First-principles data

formula, case, method, remark, result
amorphous-phase Zn2SiO4, "reaction Zn-O + H2O → Zn-OH + H-O of one molecule with one Zn-O bond, at one 2.07 Å bond picked as typical, with the attacked Zn bonded to 5 O, and the leaving O to 1 Si and 3 Zn at angles of 96°, 117° and 121° to the bond, before the molecule comes", r²SCAN+rVV10, a learned potential made the glass, Bader charge on Zn at the site of attack 1.36 e; AIM charge on the departing oxygen atom -1.48 e
amorphous-phase InGaZnO4, "reaction Zn-O + H2O → Zn-OH + H-O of one molecule with one Zn-O bond, at one 1.99 Å bond picked for a low product, with the attacked Zn bonded to 4 O, and the leaving O to 1 Ga, 1 Zn and 1 In at angles of 100° and 116° to the bond, in the product", r²SCAN+rVV10, a learned potential made the glass; other bonds change too; the molecule falls apart with no barrier, Bader charge on Zn at the site of attack 1.30 e; AIM charge on the departing oxygen atom -1.31 e; Bader charge on the O atom of the molecule -1.32 e; atoms-in-molecules (AIM) net charge of the transferred hydrogen 0.65 e